1. MgCd3Te4 (space group R3m): DD-RSH-CAM calculated VBM–CBM gap 2.01 eV